optB88-vdW//PBE0-D3(BJ) gives the gas-phase reaction cyclo[CH(CH3)CH2CH2CH2CH2CH2] → cyclo[CH(CH3)CH2CH2CH2CHCH] + H2 (remark: not checked against measurements) a reaction enthalpy at 298 K of 107.4 kJ/mol.